First-principles data

Calculations on 2H delafossite silver aluminate with r²SCAN yield a calculated direct band gap of 3.163 eV. With GGA-PBE, we obtain for Nd$_2$Co$_4$Ni$_3$C$_3$ (P6/mmm) an a of 5.119 Å and a unit cell dimension c of 12.51 Å. With r2SCAN+rVV10, we obtain for MgMnO$_2$ (C2/m) (remark: doubtful) a directionally averaged hole effective mass (harmonic mean) of 1.781 mₑ. Calculations on WTiO$_4$ (Cmmm) (+0.75% biaxial strain in the (001) plane) with PET-OMAD-S (machine-learned potential) yield an energy difference ΔE with respect to the unstrained lattice of 1.441 meV atom⁻¹ and a mean in-plane stress σ$_∥$ (positive = tensile) of 2.940 GPa. Calculations on Na$_3$BiCo$_2$O$_6$ (C2/m) with r²SCAN yield a largest local spin magnetic moment μ$_{spin}$ of 2.690 Bohr magnetons. With GGA-PBEsol, we obtain for ScInGa$_2$O$_6$ (P$\bar{3}$m1) a stiffness matrix element C33 of 276.4 GPa, a stiffness matrix element C44 of 98.37 GPa, a Poisson's ratio (Voigt–Reuss–Hill average) of 0.315, a polycrystalline P-wave velocity of 7.157 km/s, a shear sound speed (polycrystalline) of 3.718 km/s and a Debye temperature derived from elastic moduli of 552.4 K. Calculations on PZT 50/50 (Pb$_2$ZrTiO$_6$) (P4mm) (+1.6% biaxial strain in the (001) plane) with AM05 yield an energy difference ΔE with respect to the unstrained lattice of 3.451 meV atom⁻¹ and a mean in-plane stress σ$_∥$ (positive = tensile) of 2.740 GPa. With DFT-LDA, we obtain for zinc tin nitride (ZnSnN$_2$) (R$\bar{3}$m) a CBM effective mass of 0.31 mₑ. Calculations on Mn$_2$Pt$_3$Ni$_3$ (P4mm) with DFT-LDA yield a density of electronic states g(E) within roughly 0.2 eV on either side of the Fermi level of 1.142 states/eV per atom, a spin polarization near the Fermi level of 24.18 % and a largest local spin magnetic moment μ$_{spin}$ of 3.305 Bohr magnetons. Calculations on a sheet of H2ZnO2 (+0.5% biaxial strain in its plane) with HSE yield an ionization energy of 5.04 eV. Calculations on NbTiSe3Te (P3m1) (-0.75% biaxial strain in the (0001) plane) with r2SCAN+rVV10 yield an energy difference ΔE with respect to the unstrained lattice of 1.622 meV atom⁻¹ and a mean in-plane stress σ$_∥$ (positive = tensile) of -1.318 GPa. Calculations on Li$_2$Fe$_2$PAs (P4mm) (+3% biaxial strain in the (110) plane) with GGA-PBEsol yield an atomic volume of 14.4 A^3/atom. Calculations on TiSn$_3$S$_7$Te (R3m) with PET-MAD-S 1.6 (machine-learned potential) yield a G$_{Hill}$ of 25.92 GPa, a VRH Young's modulus of 65.43 GPa, a stiffness matrix element C11 of 75.57 GPa, a stiffness matrix element C12 of 26.74 GPa, a stiffness matrix element C13 of 28.37 GPa and a stiffness matrix element C33 of 97.83 GPa. With PW91, we obtain for CdSc$_2$Si$_2$O$_8$ (P$\bar{3}$c1) (remark: doubtful: it includes the strain energy of another functional's geometry) an enthalpy of formation of -2.75 eV per atom. With DFT-LDA, we obtain for HfZr$_3$O$_8$ (C222) an enthalpy of formation of -3.84 eV per atom. Calculations on a two-dimensional crystal of BiSbSeTe$_2$ (+1% biaxial strain in its plane) with SCAN yield an ionization energy of 5.40 eV.